Calculated properties

formula & symmetry & theory & remark & result \\
\hline
ZnO2 & Pa-3 & r²SCAN & - & thermal-expansion term (dE_g/dT)_TE at room temperature -0.06 meV/K; thermal-expansion term of the zero-point band-gap renormalisation -15 meV; thermal expansion contribution to the band gap renormalization at room temperature (including zero-point expansion) -25 meV \\
zinc-blende GeSi & F-43m & r²SCAN & - & bandgap temperature coefficient dE_g/dT at room temperature -0.25 meV/K; zero-point motion correction to the bandgap -48 meV; ΔE$_g$ at room temperature relative to the static-lattice gap -96 meV; change in band gap from 0 to 300 K -48 meV; ⟨ε$_∞$⟩ 13.00 \\
iron trialuminide & No. 136 & r²SCAN & - & bandgap temperature coefficient dE_g/dT at room temperature -0.18 meV/K; zero-point motion correction to the bandgap -55 meV; ΔE$_g$ at room temperature relative to the static-lattice gap -87 meV; change in band gap from 0 to 300 K -32 meV; ⟨ε$_∞$⟩ 21.20 \\
alpha-dimagnesium silicate & - & r²SCAN & - & bandgap temperature coefficient dE_g/dT at room temperature -0.90 meV/K; zero-point motion correction to the bandgap -720 meV; ΔE$_g$ at room temperature relative to the static-lattice gap -847 meV; change in band gap from 0 to 300 K -127 meV; ⟨ε$_∞$⟩ 2.70 \\
Mg1 O4 Zn3 & No. 8 & r²SCAN & - & thermal-expansion term (dE_g/dT)_TE at room temperature -0.02 meV/K; thermal-expansion term of the zero-point band-gap renormalisation -16 meV; thermal expansion contribution to the band gap renormalization at room temperature (including zero-point expansion) -17 meV \\
Hf1 S5 Y2 & No. 62 & r²SCAN & - & bandgap temperature coefficient dE_g/dT at room temperature -0.26 meV/K; zero-point motion correction to the bandgap -93 meV; ΔE$_g$ at room temperature relative to the static-lattice gap -135 meV; change in band gap from 0 to 300 K -42 meV; ⟨ε$_∞$⟩ 7.90 \\
Th3P4 & I-43d & r²SCAN & - & bandgap temperature coefficient dE_g/dT at room temperature -0.08 meV/K; zero-point motion correction to the bandgap -32 meV; ΔE$_g$ at room temperature relative to the static-lattice gap -45 meV; change in band gap from 0 to 300 K -13 meV; ⟨ε$_∞$⟩ 18.70 \\
CaF2 & Fm-3m & r²SCAN & - & thermal-expansion term (dE_g/dT)_TE at room temperature -0.35 meV/K; thermal-expansion term of the zero-point band-gap renormalisation -70 meV; thermal expansion contribution to the band gap renormalization at room temperature (including zero-point expansion) -135 meV \\
BaErCuSe3 & Cmcm & r²SCAN & 4f levels left out & electron-phonon contribution to the band gap temperature coefficient at room temperature (fixed lattice) -0.23 meV/K; fixed-lattice el-ph contribution to ΔE$_g$(ZPR) -76 meV; electron-phonon renormalization of the band gap at room temperature (fixed lattice) -122 meV \\
Al5 Cu1 Se8 & No. 5 & r²SCAN & - & thermal-expansion term (dE_g/dT)_TE at room temperature -0.07 meV/K; thermal-expansion term of the zero-point band-gap renormalisation -14 meV; thermal expansion contribution to the band gap renormalization at room temperature (including zero-point expansion) -27 meV \\
chalcopyrite zinc tin diarsenide & - & r²SCAN & - & thermal-expansion term (dE_g/dT)_TE at room temperature -0.10 meV/K; thermal-expansion term of the zero-point band-gap renormalisation -19 meV; thermal expansion contribution to the band gap renormalization at room temperature (including zero-point expansion) -38 meV \\
calcium wolframate & No. 88 & r²SCAN & - & electron-phonon contribution to the band gap temperature coefficient at room temperature (fixed lattice) -1.03 meV/K; fixed-lattice el-ph contribution to ΔE$_g$(ZPR) -691 meV; electron-phonon renormalization of the band gap at room temperature (fixed lattice) -853 meV \\
O6 Sc3 Y1 & No. 11 & r²SCAN & - & thermal-expansion term (dE_g/dT)_TE at room temperature 0.03 meV/K; thermal-expansion term of the zero-point band-gap renormalisation 6 meV; thermal expansion contribution to the band gap renormalization at room temperature (including zero-point expansion) 12 meV \\
Cd1 Mg1 O2 & No. 166 & r²SCAN & - & thermal-expansion term (dE_g/dT)_TE at room temperature -0.18 meV/K; thermal-expansion term of the zero-point band-gap renormalisation -41 meV; thermal expansion contribution to the band gap renormalization at room temperature (including zero-point expansion) -71 meV \\
Al2 Se2 Te2 Zn1 & No. 5 & r²SCAN & - & bandgap temperature coefficient dE_g/dT at room temperature -0.54 meV/K; zero-point motion correction to the bandgap -90 meV; ΔE$_g$ at room temperature relative to the static-lattice gap -205 meV; change in band gap from 0 to 300 K -115 meV; ⟨ε$_∞$⟩ 6.60 \\
CuGaSiSe4 & I-4 & r²SCAN & - & electron-phonon contribution to the band gap temperature coefficient at room temperature (fixed lattice) -0.51 meV/K; fixed-lattice el-ph contribution to ΔE$_g$(ZPR) -75 meV; electron-phonon renormalization of the band gap at room temperature (fixed lattice) -186 meV \\
half-Heusler titanium cobalt antimonide & - & r²SCAN & - & bandgap temperature coefficient dE_g/dT at room temperature -0.35 meV/K; zero-point motion correction to the bandgap -78 meV; ΔE$_g$ at room temperature relative to the static-lattice gap -143 meV; change in band gap from 0 to 300 K -65 meV; ⟨ε$_∞$⟩ 18.40 \\
chalcopyrite InGaAs$_2$ & - & r²SCAN & - & electron-phonon contribution to the band gap temperature coefficient at room temperature (fixed lattice) -0.19 meV/K; fixed-lattice el-ph contribution to ΔE$_g$(ZPR) -26 meV; electron-phonon renormalization of the band gap at room temperature (fixed lattice) -68 meV \\
monoclinic GaAlO3 & C2/m & r²SCAN & - & bandgap temperature coefficient dE_g/dT at room temperature -0.69 meV/K; zero-point motion correction to the bandgap -648 meV; ΔE$_g$ at room temperature relative to the static-lattice gap -745 meV; change in band gap from 0 to 300 K -97 meV; ⟨ε$_∞$⟩ 3.30 \\
wolframite-type gallium orthotantalate & No. 13 & r²SCAN & - & electron-phonon contribution to the band gap temperature coefficient at room temperature (fixed lattice) -0.68 meV/K; fixed-lattice el-ph contribution to ΔE$_g$(ZPR) -514 meV; electron-phonon renormalization of the band gap at room temperature (fixed lattice) -619 meV \\
Al3 Ga1 O6 & No. 148 & r²SCAN & - & bandgap temperature coefficient dE_g/dT at room temperature -0.81 meV/K; zero-point motion correction to the bandgap -802 meV; ΔE$_g$ at room temperature relative to the static-lattice gap -908 meV; change in band gap from 0 to 300 K -106 meV; ⟨ε$_∞$⟩ 3.30 \\
Al3 N4 Y1 & No. 8 & r²SCAN & - & bandgap temperature coefficient dE_g/dT at room temperature -0.75 meV/K; zero-point motion correction to the bandgap -394 meV; ΔE$_g$ at room temperature relative to the static-lattice gap -537 meV; change in band gap from 0 to 300 K -143 meV; ⟨ε$_∞$⟩ 5.00 \\
SrZnO2 & Pnma & r²SCAN & - & bandgap temperature coefficient dE_g/dT at room temperature -0.73 meV/K; zero-point motion correction to the bandgap -427 meV; ΔE$_g$ at room temperature relative to the static-lattice gap -550 meV; change in band gap from 0 to 300 K -123 meV; ⟨ε$_∞$⟩ 3.90 \\
Cd7 Hg1 Te8 & No. 216 & r²SCAN & - & thermal-expansion term (dE_g/dT)_TE at room temperature -0.04 meV/K; thermal-expansion term of the zero-point band-gap renormalisation -8 meV; thermal expansion contribution to the band gap renormalization at room temperature (including zero-point expansion) -14 meV \\